1. intermetallic NbRh (P4/mmm, tetragonal): TM formation energy from the elements -0.42 eV per atom
2. Li4MnTe4 (I-42m): HSE formation energy from the elements -0.70 eV per atom